DFT results

cubic RuAl (ruthenium aluminide) [Pm3̄m] by r2SCAN + defect scattering theory (remark: not checked against measurements) -> off-stoichiometry residual resistivity coefficient per at.% Ru excess, for Ru atoms occupying Al sites at low defect concentration 6.11 μΩ-cm, off-stoichiometry residual resistivity coefficient per at.% Al excess, for Al atoms occupying Ru sites at low defect concentration 7.15 μΩ-cm